{"compound": "LiBiS2", "space_group": "I41/amd, No. 141", "method": "r²SCAN+rVV10", "shear modulus [GPa]": 37, "Young's modulus (Y) [GPa]": 91}
{"compound": "Ni9Sn4Te8", "space_group": "P63/mmc, No. 194", "method": "LDA", "shear modulus [GPa]": 44, "Young's modulus (Y) [GPa]": 113}
{"compound": "Sr5NiCu4", "space_group": "Cmcm, No. 63", "method": "r2SCAN", "shear modulus [GPa]": 16, "Young's modulus (Y) [GPa]": 41}
{"compound": "Cs3GdF6", "space_group": "Ia-3, No. 206", "method": "r²SCAN+rVV10", "shear modulus [GPa]": 7, "Young's modulus (Y) [GPa]": 19}
{"compound": "WNi3", "space_group": "I4/mmm, No. 139", "method": "r2SCAN", "shear modulus [GPa]": 108, "Young's modulus (Y) [GPa]": 286}
{"compound": "Ta2O5", "space_group": "C2/m", "method": "r2SCAN", "shear modulus [GPa]": 64, "Young's modulus (Y) [GPa]": 174, "measured": "Ta2O5 (phase not stated): shear modulus = 58 GPa (effective C44 of textured sputtered film, surface acoustic waves), Young's modulus = 119 GPa (film, e-beam deposited on Co-Cr substrate)"}
{"compound": "SiO2", "space_group": "I-42d, No. 122", "method": "r²SCAN+rVV10", "shear modulus [GPa]": 31, "Young's modulus (Y) [GPa]": 68, "measured": "SiO2 (amorphous, fused quartz): shear modulus = 31 GPa (293 K); SiO2 (amorphous, vitreous): Young's modulus = 73 GPa (298 K)"}
{"compound": "Ni4IrPd3", "space_group": "P4/mmm", "method": "r2SCAN", "shear modulus [GPa]": 85, "Young's modulus (Y) [GPa]": 223}